Relaxed structures from a DFT study of Al(C2H5)2(dmap) adsorbed on Al-terminated NiAl(100)

They can include metastable forms and reference structures, such as a clean host or a free molecule. Learned potentials proposed many of the starting structures, and made any amorphous part.

A slab (Al73C9H22NNi54O), relaxed in rev-vdW-DF2 with the first 72 atoms held:
160
Lattice="12.2214 0 0 0 12.2214 0 0 0 27.5" pbc="T T F"
Al 2.037 0 6
Al 6.111 0 6
Al 10.184 0 6
Al 0 2.037 6
Al 4.074 2.037 6
Al 8.148 2.037 6
Al 2.037 4.074 6
Al 6.111 4.074 6
Al 10.184 4.074 6
Al 0 6.111 6
Al 4.074 6.111 6
Al 8.148 6.111 6
Al 2.037 8.148 6
Al 6.111 8.148 6
Al 10.184 8.148 6
Al 0 10.184 6
Al 4.074 10.184 6
Al 8.148 10.184 6
Ni 0 0 7.44
Ni 4.074 0 7.44
Ni 8.148 0 7.44
Ni 2.037 2.037 7.44
Ni 6.111 2.037 7.44
Ni 10.184 2.037 7.44
Ni 0 4.074 7.44
Ni 4.074 4.074 7.44
Ni 8.148 4.074 7.44
Ni 2.037 6.111 7.44
Ni 6.111 6.111 7.44
Ni 10.184 6.111 7.44
Ni 0 8.148 7.44
Ni 4.074 8.148 7.44
Ni 8.148 8.148 7.44
Ni 2.037 10.184 7.44
Ni 6.111 10.184 7.44
Ni 10.184 10.184 7.44
Al 2.037 0 8.881
Al 6.111 0 8.881
Al 10.184 0 8.881
Al 0 2.037 8.881
Al 4.074 2.037 8.881
Al 8.148 2.037 8.881
Al 2.037 4.074 8.881
Al 6.111 4.074 8.881
Al 10.184 4.074 8.881
Al 0 6.111 8.881
Al 4.074 6.111 8.881
Al 8.148 6.111 8.881
Al 2.037 8.148 8.881
Al 6.111 8.148 8.881
Al 10.184 8.148 8.881
Al 0 10.184 8.881
Al 4.074 10.184 8.881
Al 8.148 10.184 8.881
Ni 0 0 10.321
Ni 4.074 0 10.321
Ni 8.148 0 10.321
Ni 2.037 2.037 10.321
Ni 6.111 2.037 10.321
Ni 10.184 2.037 10.321
Ni 0 4.074 10.321
Ni 4.074 4.074 10.321
Ni 8.148 4.074 10.321
Ni 2.037 6.111 10.321
Ni 6.111 6.111 10.321
Ni 10.184 6.111 10.321
Ni 0 8.148 10.321
Ni 4.074 8.148 10.321
Ni 8.148 8.148 10.321
Ni 2.037 10.184 10.321
Ni 6.111 10.184 10.321
Ni 10.184 10.184 10.321
Al 2.025 0.002 11.745
Al 10.164 0.03 11.783
Al 8.136 2.027 11.817
Al 12.192 2.042 11.768
Al 4.095 2.051 11.781
Al 2.06 4.074 11.769
Al 6.109 4.052 11.803
Al 10.171 4.058 11.781
Al 0 6.123 11.751
Al 4.074 6.099 11.781
Al 8.143 6.087 11.786
Al 6.103 8.137 11.774
Al 2.053 8.159 11.777
Al 10.19 8.161 11.752
Al 0.018 10.184 11.751
Al 4.085 10.167 11.776
Al 8.134 10.211 11.789
Al 6.129 12.219 11.812
Ni 10.235 10.194 13.128
Ni 4.033 12.218 13.105
Ni 0.021 0.015 13.191
Ni 1.999 2.042 13.21
Ni 0.024 4.07 13.193
Ni 1.987 6.13 13.168
Ni 10.228 6.163 13.164
Ni 8.113 8.151 13.207
Ni 2.012 10.195 13.24
Ni 4.109 4.029 13.334
Ni 8.111 4.013 13.325
Ni 6.107 6.095 13.267
Ni 0.029 8.178 13.291
Ni 4.125 8.156 13.281
Ni 8.136 0.053 13.391
Ni 10.15 2.044 13.374
Ni 6.117 10.063 13.352
Ni 6.141 2.065 13.455
Al 2.045 0.011 14.628
Al 0.009 2.046 14.635
Al 4.013 1.951 14.608
Al 2.022 4.096 14.615
Al 10.226 4.149 14.573
Al 3.983 6.105 14.566
Al 8.283 6.133 14.577
Al 12.218 6.111 14.633
Al 2.076 8.141 14.638
Al 10.18 8.198 14.598
Al 4.029 10.236 14.612
Al 8.231 10.16 14.589
Al 12.213 10.221 14.64
Al 6.01 12.14 14.603
Al 10.254 12.164 14.599
Al 6.106 4.155 14.748
Al 8.157 2.045 14.814
Al 6.155 8.029 14.792
O 6.342 4.529 16.621
H 4.775 8.358 16.688
Al 7.285 6.179 16.849
H 5.932 1.685 16.854
C 5.821 8.044 16.894
N 8.009 2 17.043
H 9.397 0.389 17.143
H 7.682 12.118 17.096
H 6.347 10.11 17.23
H 4.028 3.217 17.345
H 8.803 3.963 17.294
H 9.989 2.643 17.384
C 8.387 0.635 17.503
C 6.607 2.223 17.542
H 5.576 7.169 17.55
C 8.97 2.945 17.664
C 6.519 9.137 17.718
C 6.121 3.654 17.76
H 7.609 8.997 17.78
C 4.648 3.645 18.149
H 10.142 6.181 18.092
H 9.557 7.839 18.172
H 4.301 4.672 18.334
H 6.523 1.735 18.531
H 8.371 0.598 18.607
H 6.698 4.093 18.588
C 8.032 6.335 18.7
C 9.482 6.855 18.665
H 6.125 9.204 18.745
H 8.876 2.923 18.765
H 4.49 3.055 19.064
H 8.021 5.37 19.236
H 7.407 7.009 19.311
H 9.912 6.96 19.675

A slab (Al73C9H22NNi54O), relaxed in rev-vdW-DF2 with the first 72 atoms held:
160
Lattice="12.2214 0 0 0 12.2214 0 0 0 27.5" pbc="T T F"
Al 2.037 0 6
Al 6.111 0 6
Al 10.184 0 6
Al 0 2.037 6
Al 4.074 2.037 6
Al 8.148 2.037 6
Al 2.037 4.074 6
Al 6.111 4.074 6
Al 10.184 4.074 6
Al 0 6.111 6
Al 4.074 6.111 6
Al 8.148 6.111 6
Al 2.037 8.148 6
Al 6.111 8.148 6
Al 10.184 8.148 6
Al 0 10.184 6
Al 4.074 10.184 6
Al 8.148 10.184 6
Ni 0 0 7.44
Ni 4.074 0 7.44
Ni 8.148 0 7.44
Ni 2.037 2.037 7.44
Ni 6.111 2.037 7.44
Ni 10.184 2.037 7.44
Ni 0 4.074 7.44
Ni 4.074 4.074 7.44
Ni 8.148 4.074 7.44
Ni 2.037 6.111 7.44
Ni 6.111 6.111 7.44
Ni 10.184 6.111 7.44
Ni 0 8.148 7.44
Ni 4.074 8.148 7.44
Ni 8.148 8.148 7.44
Ni 2.037 10.184 7.44
Ni 6.111 10.184 7.44
Ni 10.184 10.184 7.44
Al 2.037 0 8.881
Al 6.111 0 8.881
Al 10.184 0 8.881
Al 0 2.037 8.881
Al 4.074 2.037 8.881
Al 8.148 2.037 8.881
Al 2.037 4.074 8.881
Al 6.111 4.074 8.881
Al 10.184 4.074 8.881
Al 0 6.111 8.881
Al 4.074 6.111 8.881
Al 8.148 6.111 8.881
Al 2.037 8.148 8.881
Al 6.111 8.148 8.881
Al 10.184 8.148 8.881
Al 0 10.184 8.881
Al 4.074 10.184 8.881
Al 8.148 10.184 8.881
Ni 0 0 10.321
Ni 4.074 0 10.321
Ni 8.148 0 10.321
Ni 2.037 2.037 10.321
Ni 6.111 2.037 10.321
Ni 10.184 2.037 10.321
Ni 0 4.074 10.321
Ni 4.074 4.074 10.321
Ni 8.148 4.074 10.321
Ni 2.037 6.111 10.321
Ni 6.111 6.111 10.321
Ni 10.184 6.111 10.321
Ni 0 8.148 10.321
Ni 4.074 8.148 10.321
Ni 8.148 8.148 10.321
Ni 2.037 10.184 10.321
Ni 6.111 10.184 10.321
Ni 10.184 10.184 10.321
Al 2.036 0.004 11.754
Al 4.051 2.034 11.76
Al 8.152 1.995 11.781
Al 12.211 2.059 11.777
Al 2.028 4.063 11.779
Al 6.096 4.059 11.752
Al 10.193 4.094 11.776
Al 0.022 6.122 11.763
Al 4.089 6.097 11.766
Al 8.143 6.136 11.772
Al 2.024 8.148 11.773
Al 6.134 8.145 11.795
Al 10.181 8.2 11.79
Al 4.104 10.175 11.777
Al 8.156 10.183 11.831
Al 12.2 10.184 11.787
Al 6.127 12.183 11.786
Al 10.159 12.219 11.816
Ni 0.019 0.033 13.142
Ni 8.142 4.056 13.139
Ni 10.213 6.195 13.147
Ni 6.068 2.01 13.152
Ni 6.106 6.028 13.246
Ni 2.09 6.093 13.19
Ni 4.063 8.138 13.208
Ni 2.065 10.184 13.212
Ni 4.037 12.214 13.192
Ni 2.034 2.032 13.273
Ni 10.165 2.142 13.303
Ni 4.067 4.04 13.269
Ni 12.192 4.072 13.293
Ni 12.202 8.184 13.33
Ni 8.195 8.163 13.399
Ni 6.153 10.145 13.38
Ni 8.141 12.17 13.407
Ni 10.15 10.172 13.456
Al 6.025 0.031 14.595
Al 10.255 0.088 14.625
Al 4.074 2.002 14.645
Al 12.22 2.027 14.647
Al 8.094 2.073 14.613
Al 6.123 3.995 14.618
Al 2.034 4.08 14.635
Al 8.149 6.022 14.582
Al 0.068 6.104 14.556
Al 4.072 6.092 14.647
Al 6.078 8.048 14.585
Al 2.056 8.131 14.623
Al 4.064 10.172 14.637
Al 0.055 10.272 14.604
Al 2.022 12.213 14.637
Al 10.128 4.205 14.7
Al 10.22 8.094 14.74
Al 8.136 10.169 14.827
O 10.047 7.696 16.564
H 10.288 10.569 16.877
Al 9.74 5.801 16.993
N 8.229 10.14 17.023
H 8.425 0.038 17.156
H 7.607 8.116 17.228
H 6.742 11.656 17.161
H 0.005 9.27 17.322
H 6.297 9.332 17.311
H 7.66 3.57 17.542
C 9.632 9.973 17.535
C 7.763 11.464 17.525
H 0.048 5.535 17.612
H 7.161 6.043 17.64
C 7.333 9.107 17.603
C 10.206 8.565 17.715
H 11.393 4.044 17.845
C 11.329 5.132 18.036
C 8.073 5.646 18.117
C 11.677 8.71 18.097
H 12.147 7.725 18.202
C 7.852 4.161 18.455
H 9.665 8.065 18.539
H 9.677 10.431 18.54
H 7.76 11.461 18.629
H 7.403 9.118 18.706
H 8.731 3.712 18.946
H 6.988 4.006 19.124
H 8.207 6.222 19.055
H 11.777 9.25 19.05
C 11.27 5.378 19.552
H 11.231 6.45 19.807
H 10.377 4.918 20.002
H 12.147 4.96 20.075

A slab (Al73C9H22NNi54O), relaxed in rev-vdW-DF2 with the first 72 atoms held:
160
Lattice="12.2214 0 0 0 12.2214 0 0 0 27.5" pbc="T T F"
Al 2.037 0 6
Al 6.111 0 6
Al 10.184 0 6
Al 0 2.037 6
Al 4.074 2.037 6
Al 8.148 2.037 6
Al 2.037 4.074 6
Al 6.111 4.074 6
Al 10.184 4.074 6
Al 0 6.111 6
Al 4.074 6.111 6
Al 8.148 6.111 6
Al 2.037 8.148 6
Al 6.111 8.148 6
Al 10.184 8.148 6
Al 0 10.184 6
Al 4.074 10.184 6
Al 8.148 10.184 6
Ni 0 0 7.44
Ni 4.074 0 7.44
Ni 8.148 0 7.44
Ni 2.037 2.037 7.44
Ni 6.111 2.037 7.44
Ni 10.184 2.037 7.44
Ni 0 4.074 7.44
Ni 4.074 4.074 7.44
Ni 8.148 4.074 7.44
Ni 2.037 6.111 7.44
Ni 6.111 6.111 7.44
Ni 10.184 6.111 7.44
Ni 0 8.148 7.44
Ni 4.074 8.148 7.44
Ni 8.148 8.148 7.44
Ni 2.037 10.184 7.44
Ni 6.111 10.184 7.44
Ni 10.184 10.184 7.44
Al 2.037 0 8.881
Al 6.111 0 8.881
Al 10.184 0 8.881
Al 0 2.037 8.881
Al 4.074 2.037 8.881
Al 8.148 2.037 8.881
Al 2.037 4.074 8.881
Al 6.111 4.074 8.881
Al 10.184 4.074 8.881
Al 0 6.111 8.881
Al 4.074 6.111 8.881
Al 8.148 6.111 8.881
Al 2.037 8.148 8.881
Al 6.111 8.148 8.881
Al 10.184 8.148 8.881
Al 0 10.184 8.881
Al 4.074 10.184 8.881
Al 8.148 10.184 8.881
Ni 0 0 10.321
Ni 4.074 0 10.321
Ni 8.148 0 10.321
Ni 2.037 2.037 10.321
Ni 6.111 2.037 10.321
Ni 10.184 2.037 10.321
Ni 0 4.074 10.321
Ni 4.074 4.074 10.321
Ni 8.148 4.074 10.321
Ni 2.037 6.111 10.321
Ni 6.111 6.111 10.321
Ni 10.184 6.111 10.321
Ni 0 8.148 10.321
Ni 4.074 8.148 10.321
Ni 8.148 8.148 10.321
Ni 2.037 10.184 10.321
Ni 6.111 10.184 10.321
Ni 10.184 10.184 10.321
Al 4.075 10.17 11.747
Al 12.213 10.181 11.739
Al 2.036 0.023 11.77
Al 10.17 0.004 11.783
Al 0.022 2.047 11.774
Al 4.087 2.047 11.797
Al 8.148 2.05 11.762
Al 2.037 4.07 11.802
Al 6.101 4.062 11.793
Al 10.187 4.1 11.78
Al -0.001 6.106 11.783
Al 4.052 6.088 11.78
Al 8.16 6.104 11.787
Al 2.043 8.121 11.765
Al 10.172 8.142 11.787
Al 6.117 8.154 11.757
Al 8.146 10.196 11.784
Al 6.12 12.219 11.783
Ni 6.1 6.125 13.11
Ni 0.011 8.207 13.15
Ni 12.209 12.174 13.134
Ni 10.166 2.084 13.181
Ni 4.069 8.151 13.221
Ni 6.088 10.14 13.228
Ni 2.041 10.167 13.195
Ni 4.041 12.162 13.178
Ni 8.175 0.035 13.294
Ni 6.204 2.043 13.259
Ni 0.01 4.06 13.317
Ni 2.073 6.075 13.341
Ni 10.131 6.089 13.331
Ni 8.15 8.182 13.274
Ni 10.17 10.203 13.287
Ni 2.113 2.083 13.371
Ni 3.978 4.064 13.397
Ni 8.169 4.052 13.384
Al 0.005 1.913 14.539
Al 12.212 6.217 14.532
Al 4.19 1.939 14.599
Al 6.077 4.136 14.605
Al 8.066 6.14 14.642
Al 4.151 6.154 14.634
Al 6.099 8.116 14.64
Al 2.019 8.162 14.615
Al 10.212 8.163 14.641
Al 0.02 10.19 14.625
Al 4.054 10.171 14.622
Al 8.12 10.22 14.641
Al 2.012 12.188 14.619
Al 6.074 12.163 14.594
Al 10.261 0.017 14.704
Al 8.181 2.008 14.694
Al 10.236 4.063 14.673
Al 1.944 4.09 14.8
H 7.018 1.791 16.402
O 10.532 3.601 16.492
H 11.796 5.209 16.613
Al 10.108 1.732 16.749
C 7.981 1.943 16.944
N 1.838 4.084 17.018
H 0.448 2.52 17.147
H 2.741 2.162 17.155
H 3.886 3.544 17.17
H 1.345 6.154 17.243
C 11.501 4.357 17.268
H 3.08 5.782 17.276
H 7.791 4.086 17.363
H 8.021 0.981 17.493
C 2.91 3.184 17.526
C 0.548 3.537 17.566
C 2.089 5.429 17.599
C 7.757 3.124 17.899
H 11.531 11.447 18.015
H 0.521 0.494 18.151
H 9.96 5.535 18.213
H 6.775 3.055 18.397
C 10.848 4.955 18.502
C 11.807 0.117 18.6
C 10.685 1.167 18.581
H 2.901 3.176 18.631
H 8.521 3.158 18.69
H 0.682 3.43 18.659
H 2.062 5.369 18.701
H 11.555 5.633 19.004
H 9.786 0.738 19.061
H 10.963 2.026 19.217
H 10.549 4.178 19.221
H 12.052 12.003 19.622

A slab (Al73C9H22NNi54O), relaxed in rev-vdW-DF2 with the first 72 atoms held:
160
Lattice="12.2214 0 0 0 12.2214 0 0 0 27.5" pbc="T T F"
Al 2.037 0 6
Al 6.111 0 6
Al 10.184 0 6
Al 0 2.037 6
Al 4.074 2.037 6
Al 8.148 2.037 6
Al 2.037 4.074 6
Al 6.111 4.074 6
Al 10.184 4.074 6
Al 0 6.111 6
Al 4.074 6.111 6
Al 8.148 6.111 6
Al 2.037 8.148 6
Al 6.111 8.148 6
Al 10.184 8.148 6
Al 0 10.184 6
Al 4.074 10.184 6
Al 8.148 10.184 6
Ni 0 0 7.44
Ni 4.074 0 7.44
Ni 8.148 0 7.44
Ni 2.037 2.037 7.44
Ni 6.111 2.037 7.44
Ni 10.184 2.037 7.44
Ni 0 4.074 7.44
Ni 4.074 4.074 7.44
Ni 8.148 4.074 7.44
Ni 2.037 6.111 7.44
Ni 6.111 6.111 7.44
Ni 10.184 6.111 7.44
Ni 0 8.148 7.44
Ni 4.074 8.148 7.44
Ni 8.148 8.148 7.44
Ni 2.037 10.184 7.44
Ni 6.111 10.184 7.44
Ni 10.184 10.184 7.44
Al 2.037 0 8.881
Al 6.111 0 8.881
Al 10.184 0 8.881
Al 0 2.037 8.881
Al 4.074 2.037 8.881
Al 8.148 2.037 8.881
Al 2.037 4.074 8.881
Al 6.111 4.074 8.881
Al 10.184 4.074 8.881
Al 0 6.111 8.881
Al 4.074 6.111 8.881
Al 8.148 6.111 8.881
Al 2.037 8.148 8.881
Al 6.111 8.148 8.881
Al 10.184 8.148 8.881
Al 0 10.184 8.881
Al 4.074 10.184 8.881
Al 8.148 10.184 8.881
Ni 0 0 10.321
Ni 4.074 0 10.321
Ni 8.148 0 10.321
Ni 2.037 2.037 10.321
Ni 6.111 2.037 10.321
Ni 10.184 2.037 10.321
Ni 0 4.074 10.321
Ni 4.074 4.074 10.321
Ni 8.148 4.074 10.321
Ni 2.037 6.111 10.321
Ni 6.111 6.111 10.321
Ni 10.184 6.111 10.321
Ni 0 8.148 10.321
Ni 4.074 8.148 10.321
Ni 8.148 8.148 10.321
Ni 2.037 10.184 10.321
Ni 6.111 10.184 10.321
Ni 10.184 10.184 10.321
Al 0.009 2.035 11.731
Al 6.11 0.001 11.793
Al 4.077 2.043 11.77
Al 8.145 2.025 11.764
Al 2.055 4.086 11.788
Al 6.09 4.082 11.785
Al 10.177 4.085 11.778
Al -0.001 6.112 11.781
Al 4.092 6.104 11.789
Al 8.136 6.117 11.778
Al 2.025 8.14 11.758
Al 10.182 8.141 11.779
Al 6.125 8.154 11.8
Al 4.088 10.214 11.771
Al 8.131 10.162 11.808
Al 12.214 10.177 11.752
Al 2.062 12.215 11.764
Al 10.165 12.214 11.768
Ni 10.248 2.04 13.125
Ni 4.056 8.169 13.106
Ni 1.977 2.016 13.151
Ni -0.001 4.065 13.243
Ni 8.098 4.106 13.209
Ni 0.04 8.156 13.248
Ni 2.001 10.189 13.193
Ni 10.206 10.214 13.214
Ni 0.017 12.206 13.199
Ni 6.131 2.039 13.275
Ni 2.039 6.112 13.28
Ni 10.167 6.078 13.277
Ni 8.131 8.067 13.296
Ni 8.116 12.152 13.324
Ni 4.109 4.163 13.351
Ni 6.164 6.075 13.412
Ni 6.09 10.287 13.384
Ni 4.114 12.206 13.362
Al 8.282 2.027 14.512
Al 3.975 2.075 14.49
Al 2.019 0.009 14.628
Al 10.214 0.024 14.619
Al 0.003 2.009 14.629
Al 2.014 4.045 14.639
Al 12.209 6.108 14.621
Al 2.064 8.165 14.646
Al 6.043 8.195 14.616
Al 10.223 8.169 14.56
Al 3.992 10.122 14.591
Al 0.003 10.195 14.628
Al 6.128 3.977 14.709
Al 10.208 4.004 14.67
Al 4.078 6.219 14.661
Al 8.186 10.106 14.659
Al 6.132 0.132 14.77
Al 8.224 6.09 14.756
O 6.71 3.547 16.496
Al 8.572 4.033 16.696
H 7.408 7.077 16.68
H 4.407 1.753 16.78
C 8.137 6.268 16.905
N 6.039 0.42 16.987
H 4.233 11.522 17.138
H 8.026 1.161 17.205
H 9.629 7.83 17.201
H 5.734 10.544 17.158
H 4.165 4.15 17.342
C 5.293 1.646 17.439
H 7.853 11.623 17.357
C 5.268 11.475 17.508
C 7.385 0.364 17.608
C 5.991 3.002 17.638
H 7.512 5.677 17.607
H 10.238 6.22 17.59
C 9.343 6.861 17.646
H 11.033 2.568 17.968
C 4.941 4.006 18.11
H 11.258 4.283 18.304
H 5.412 4.979 18.31
H 4.885 1.416 18.442
H 6.746 2.879 18.429
C 10.705 3.387 18.629
C 9.181 3.588 18.553
H 5.26 11.494 18.613
H 7.303 0.46 18.705
H 9.124 7.043 18.711
H 8.695 2.668 18.923
H 4.455 3.662 19.036
H 8.869 4.385 19.255
H 11.043 3.145 19.65
